First-principles data

orthorhombic ordered Ge₀.₅Si₀.₅O₂ (Cmmm), uniaxial strain ε = +1% along [100]
functional: GLLB-SC
electron effective mass: 0.40 electron masses

rhombohedral Li₂TaVO₆ (R-3)
functional: GGA-PBEsol
calculated smallest direct gap: 1.633 eV